DFT results

ZnAl2Se4 [I-42m], +1% biaxial strain in the (110) plane; r²SCAN; total energy per atom referenced to zero strain 1.605 meV per atom; direction-averaged in-plane stress σ_ip (positive for tension) 1.055 GPa
Cs2I4Se [I4/mmm, No. 139], +3% biaxial strain in the (001) plane, other dimensions held; TM; total energy per atom referenced to zero strain 4.778 meV per atom; direction-averaged in-plane stress σ_ip (positive for tension) 0.492 GPa